| Compound | Space group | Case | Method | Remark | Result |
|---|---|---|---|---|---|
| a-Si₃N₄ with 4.3 NH₂/nm² and 4.3 NH/nm² | - | reaction N-H* + HfCp(NMe2)3 → N-Hf(C5H5)(NMe2)2* + HNMe2 (HfCp(NMe2)3 = (cyclopentadienyl)tris(dimethylamido)hafnium) at a full inhibitor layer of butanoic acid (bound by nPrCOOH + NH2* → C4H7O2* + NH3; 4.3 per nm²), 1.16 nm² surface unit cell | ωB97M-V//r²SCAN+rVV10 | not checked against measurements; from a constrained structure, not a true saddle; its edge-sharing tetrahedra may be unusually reactive; one patch of a glass that a learned potential made; the slab has a lower form | apparent activation energy relative to the separated reactants 4.33 eV; barrier height measured from the adsorbed state 5.34 eV; change in transition-state energy on inhibition, inhibited minus uninhibited, most favourable site on each surface 4.87 eV |
| the gas-phase dissociation InMe(OMe)2⁺ → In(OMe)2⁺ + CH3 | - | - | ωB97M-V//ωB97X-D3(BJ) | not checked against measurements | D(0 K) 1.60 eV |
| the gas-phase reaction MoOCl3 + SiH4 → Mo(O)HCl2 + SiH3Cl | - | - | CCSD(T)//PBE0-D3(BJ) | not checked against measurements | heat of reaction at 298 K (ΔH, negative if exothermic) -1.0 kJ/mol |
| O at the Σ11 (113)[1-10] symmetric tilt grain boundary in fcc Rh | - | interstitial, 2.78 solute atoms per nm² | PBEsol + Landauer transport | the same calculation in r2SCAN missed its lab check on pure metals' clean boundaries | solute-induced increase in specific grain boundary resistance 0.094 fΩ m²; areal resistance 0.296 fΩ m²; ⟨R⟩, average electron reflection probability 40.9 %; Landauer G/A 1.384 ×10¹⁵ S/m² |
| bixbyite In₂O₃ | Ia3̄, No. 206 | lithium substitutional on indium (LiIn), net charge 0, at the In lattice position having 6 O atoms 2.13 to 2.23 Å away | DFT-r2SCAN | - | O Bader charge averaged over 2 atoms of the type with the lower signed value among 2 types 2.1 Å from the defect center -1.29 e; average Bader charge of 2 O atoms 2.1 Å from the defect center (higher-valued of 2 types at that distance) -0.74 e; average Bader charge of 2 O atoms 2.2 Å from the defect center -1.28 e; average Bader charge of 4 In atoms 3.2 Å from the defect center 1.93 e; average Bader charge of 2 In atoms 3.4 Å from the defect center 1.88 e; average Bader charge of 2 O atoms 3.7 Å from the defect center -1.28 e |
| Zr vacancy on Si-terminated C49 ZrSi2(021) | - | ideal, unreconstructed surface | r²SCAN + transition-state theory with r²SCAN vibrations | this method missed its lab check on pure metals' adatoms; its lowest form is Si vacancy plus Si on Zr's site; a lower path may exist; a lower form of the defect may exist; another, rearranged cut of this plane is lower; this ideal face wouldn't be stable in equilibrium; an unusually large prefactor, for which the harmonic approximation is untested | lg D_defect (D in cm²/s, 300 °C, ⊥ [100]) -37.6; base-10 logarithm of the surface mass-transport coefficient δD in cm³ s⁻¹ across [100] at 100 °C, stoichiometric material -76.2; base-10 logarithm of the surface mass-transport coefficient δD in cm³ s⁻¹ across [100] at 300 °C, stoichiometric material -52.4; base-10 logarithm of the surface mass-transport coefficient δD in cm³ s⁻¹ across [100] at 400 °C, stoichiometric material -45.8 |
| AlAs | F-43m | Zr on Al's site at the antiphase boundary on (110), after sliding sideways from the ideal structure, charge +1 | DFT-r2SCAN | not checked against measurements | segregation energy at the site closest to the fault plane (negative = bound) 0.386 eV; segregation energy at the lowest-energy site near the fault (negative = bound) -0.127 eV |
| clean Mo(110) | - | full inhibitor layer of benzotriazole (bound by benzotriazole → C6H5N3*), 1.54 nm² slab cell, inhibitor loading 2.0 molecules/nm² | r²SCAN+rVV10 | sensitive to the site | average C-Mo bond length to the surface 2.45 Å; average N-Mo bond length to the surface 2.16 Å; Bader charge of the largest adsorbed moiety of a molecule, averaged over the molecules -2.57 e; shift in the slab cell's dipole moment on inhibitor coverage, relative to the uninhibited surface (positive end towards vacuum counted as positive) 1.01 e Å |
| the reaction CH3CNCH3* → CH3NCCH2* + H* on Si-terminated IrSi(011) (axes b < a < c) | - | - | rev-vdW-DF2 | not checked against measurements | energy of reaction with all species adsorbed separately 0.34 eV |
| V_O at the 180° (010) domain wall in orthorhombic Pca2_1 Hf₀.₅Zr₀.₅O₂ | - | tetragonal mode preserved across the wall, polar layers in registry, layered cation order along c, q = +2, defect at (0.25, 0.25, 0.25) in the nonpolar parent cell, 4-fold coordinated O site, one defect per 53 Å² of wall, wall motion with O remaining in its cation tetrahedron | HSE06 on r²SCAN+rVV10 geometries | not checked against measurements | DW migration barrier, defect-free, same wall area 0.145 eV |
| SiI4 adsorbed on Si(100)-(2×1), with one Cl on each dimer atom | - | coverage 0.85 per nm², intact | r²SCAN+rVV10 | not checked against measurements | binding energy to the surface (negative if bound) -0.42 eV |
| D022 Al3Ta | I4/mmm | D022 structure | DFT-HSE06 | not checked against measurements | resistivity–mean free path product for transport along a, constant-λ approximation 73.3 ×10⁻¹⁶ Ω m²; ρ₀λ product along c (constant mean free path approximation) 68.9 ×10⁻¹⁶ Ω m²; (ρ₀λ)_avg, average over transport directions, constant mean free path 71.7 ×10⁻¹⁶ Ω m² |
| *WI₃ → *WI₂ + *I on t-WSi₂(112) (tetragonal phase, Si-terminated) | - | - | harmonic transition-state theory on r²SCAN+rVV10//rev-vdW-DF2 | the same calculation in rev-vdW-DF2 missed its lab check on barriers | log10(k_1/s⁻¹), forward step, T = 200 °C 12.0; log10(k_1/s⁻¹), forward step, T = 300 °C 12.0; log10(k_1/s⁻¹), forward step, T = 400 °C 12.1; 300 °C reverse rate constant per site at unit coverages, log10(k/s⁻¹) 9.5 |
| methylated amorphous SiO2 (a model of SiOCH), with 2.8 Si-CH3 and 1.4 OH per nm² | - | (1-ethyl-1,4-cyclohexadiene)(ethylbenzene)ruthenium adsorbed on a full inhibitor layer of acetic acid (bound by AcOH + OH* → C2H3O2* + H2O; 0.7 per nm²), 1.45 nm² cell, gas at 10 Pa | transition-state theory on optB88-vdW//r²SCAN+rVV10 | not checked against measurements; crowded by its periodic images; one patch of a glass that a learned potential made; the slab may have a lower form; with estimated vibrations | log10 of the equilibrium fractional coverage by the intact molecule at 250 °C, ignoring reactions -5.6 |
| clean (100)-oriented TiN surface | - | reaction HfCl4 → HfCl3* + Cl* at a full inhibitor layer of bis(dimethylamino)dimethylsilane (bound by SiMe2(NMe2)2 → SiC4H12N* + C2H6N*; 1.1 per nm²), 1.78 nm² surface unit cell | r²SCAN+rVV10 | - | partial charge of the reacting Hf atom at the transition state from Bader analysis 2.28 e; partial charge of the reacting Cl atom at the transition state from Bader analysis -0.74 e |
| reaction 2 NiCp2(g) + SiHCl3(g) + 3 H2(g) → Ni2Si(s) + 4 CpH(g) + 3 HCl(g) | - | - | ωB97M(2) with measured sublimation enthalpies and rev-vdW-DF2's formation energy of the solid | the same calculation in ωB97M-V missed its lab check | ΔH_298K for the reaction 0.93 eV |
| tetragonal BaTiO3 | P4mm | Si on O's site, on the 1b site with 2 Ti neighbours at a mean 2.05 Å | DD-RSH-CAM | the perfect host is probably unstable at 0 K; this charge state isn't settled | Si–Ti nearest-neighbour bond length for charge -2 2.21 Å; Δr(Si) from the lattice site, q = -2 0.13 Å |
| dissociative electron attachment to gas-phase NbCl₂ yielding Cl⁻ and NbCl | - | - | ωB97M-V//ωB97X-D3(BJ) | not checked against measurements | E_th (thermochemical, 0 K) 1.42 eV |
| a-InGaZnO (In:Ga:Zn = 3:1:2) | - | Zn atom (bonded to 4 O; 3.98 Å from the defect) at an O vacancy (charge 0; the missing O was bonded to 2 In and 1 Ga; nearest metals In at 1.7 Å, In at 1.9 Å, Ga at 2.3 Å, In at 3.3 Å and In at 3.7 Å) | HSE06 on r²SCAN geometries | such values missed their lab check; a learned potential made the glass; it may ionize in a larger cell | ⁶⁷Zn quadrupolar coupling constant C_Q -23.2 MHz |
| single Nb atom on freestanding 1H-phase TaS₂ monolayer with two S vacancies on opposite faces at nearest sites | - | adsorption configuration, supercell of 46 atoms excluding the adatom | rev-vdW-DF2 | - | adatom-side work function 5.65 eV |
| zincite (ZnO) | - | fluorine substitutional on oxygen (FO), direction-averaged, q = +1, n_def = 1e20 cm⁻³, carrier-phonon scattering not included | HSE06 (partly with r²SCAN force constants) + T-matrix and Boltzmann transport | the same calculation in r2SCAN missed its lab check on dopants that give free carriers; the defect's scattering is probably a little low | 300 K lattice thermal conductivity with phonon MFPs boundary-limited to 20 nm 9.67 W m⁻¹ K⁻¹; 300 K lattice thermal conductivity with phonon MFPs boundary-limited to 100 nm 18.5 W m⁻¹ K⁻¹; 300 K lattice thermal conductivity with phonon MFPs boundary-limited to 1000 nm 31.6 W m⁻¹ K⁻¹ |
| gaseous Mg(allyl)2⁻ | - | doublet, rearranged, anion of: bis(allyl)magnesium | ωB97X-D3(BJ) | - | ZPE 3.706 eV |
| wurtzite GaN | P6₃mc, No. 186 | vacancy–aluminum defect pair (VGa–AlGa), in the energetically most favorable arrangement on its migration route | DFT-PBEsol | a rival form or path lies close; not checked against measurements | lowest principal elastic dipole moment at charge -3 and E_F = E_v (positive sign: defect expands the lattice) 0.3 eV; intermediate principal double-force moment of the defect (elastic dipole, positive = expansive), charge -3, Fermi level at the top of the valence band 0.5 eV; elastic dipole tensor, max. principal value (q = -3, E_F at VBM, > 0 for expansion) 6.8 eV |
| three-pulse thermal ALD process for RuAl with RuCl₄ first, Al(CH₃)₂Cl second and H₂ third on Al-terminated RuAl(100) | - | doses: 10 Pa for 2 s then 100 Pa for 10 s then 100 Pa for 10 s, with 5 s purges | a mean-field microkinetic model on r²SCAN+rVV10//rev-vdW-DF2 (worse than guessing on published processes) | this model missed its lab check; growth from the precursor alone may be false; the precursor may be bound too weakly, as this method favours another spin; saturation is unsure, as dense layers rebuild the surface; the cycles deposit an excess of the co-reactant's metal, off the film's composition; the amount may depend on the film's assumed reach; the co-reactant alone keeps depositing its own metal; the outcome rests on a by-product's vapour pressure, which is very unsure | net Al GPC at 400 °C 130 atoms/nm²; net Ru GPC at 400 °C 8.9 atoms/nm² |